Crystal & Symmetry & Method & Cell volume per atom [A^3/atom] \\
\hline
Sn2AsS & R-3m & SevenNet-0 (machine-learned potential) & 24 \\
MoTa$_2$W$_3$ & P2/m, monoclinic & r2SCAN+SOC & 16 \\
Ga$_4$AlAs$_2$N$_3$ & P1, triclinic & r²SCAN & 15 \\
Cs2ZrCl4Br2 & C2/m & PBEsol & 32 \\